Crystal & Space group & Method & Shear modulus G [GPa] & Young's modulus E [GPa] \\
\hline
BaPt4Si2 & #123 & r2SCAN & 31 & 85 \\
Bi2SeS2 & #62 & r2SCAN+rVV10 & 12 & 33 \\
CuBe & #221 & r2SCAN & 81 & 206 \\
Fe4Co3Si & R-3m & r2SCAN & 114 & 287 \\